Calculated properties

r2SCAN+rVV10 gives the reaction Mo(PhEt)2 → C16H19Mo* + H* (by C-H scission; Mo(PhEt)2 = bis(ethylbenzene)molybdenum) at a full inhibitor layer of aniline (bound by aniline → C6H6N* + ½ H2; 2.7 per nm²), less one molecule per cell, on clean tungsten (110) surface (1.48 nm² cell) (remark: not checked against measurements; a structure isn't fully relaxed) a transition-state energy referenced to the reactants at infinite separation of -0.81 eV, a transition-state energy difference between the inhibited and uninhibited surfaces (inhibited − uninhibited, each at its best site) of 3.09 eV and a reaction energy from the separated reactants to the adsorbed products of -1.83 eV.
transition-state theory on optB88-vdW//r2SCAN+rVV10 predicts that bis(ethylcyclopentadienyl)ruthenium adsorbed on a full inhibitor layer of bis(dimethylamino)dimethylsilane (bound by SiMe2(NMe2)2 + H* → SiC4H12N* + C2H7N; 2.0 per nm²) on amorphous MoO3 surface bearing 4.1 OH groups per square nanometer, a model of the native oxide on Mo metal (1.46 nm² cell, gas at 10 Pa) (remark: not checked against measurements; one patch of a glass that a learned potential made; with estimated vibrations) has a log₁₀ of the equilibrium fractional surface coverage of the undissociated molecule at 250 °C, reactions excluded of -5.5.
transition-state theory on rev-vdW-DF2//r2SCAN+rVV10 predicts that the reaction [C4H7O]* + HfCp2Me2 → Me* + [C4H7O]Hf(C5H5)2Me* (HfCp2Me2 = bis(cyclopentadienyl)dimethylhafnium) at a full inhibitor layer of butanal (bound by butanal → C4H7O* + ½ H2; 3.8 per nm²) on clean ruthenium (0001) surface (1.57 nm² cell, gas at 10 Pa) (remark: not checked against measurements; with estimated vibrations) has an Arrhenius parameter Ea for the rate constant from the adsorbed state at 250 °C of 0.77 eV, a log10 k_fwd (k_fwd in s⁻¹, adsorbed reactant) at 250 °C of 3.1, a common logarithm of the rate coefficient for the reverse process (per second) at 250 °C of 1.5 and a log10 of the site-normalized forward reaction rate in s⁻¹ at 250 °C, treating the reaction as irreversible of -5.7.
transition-state theory on r2SCAN+rVV10 gives tetrakis(dimethylamido)molybdenum adsorbed on amorphous WO3 surface bearing 4.1 OH groups per square nanometer, a model of the native oxide on W metal (1.46 nm² cell) (remark: not checked against measurements; one patch of a glass that a learned potential made) an Arrhenius Ea for molecular desorption at 250 °C of 1.86 eV, a log10(A_des / s⁻¹) for molecular desorption at 250 °C of 21.2, a log10 of the rate coefficient for molecular desorption in s⁻¹ at 150 °C of -1.0, a log10 of the rate coefficient for molecular desorption in s⁻¹ at 250 °C of 3.3, a log10 of the rate coefficient for molecular desorption in s⁻¹ at 350 °C of 6.1 and a log10 of the rate coefficient for molecular desorption in s⁻¹ at 450 °C of 8.2.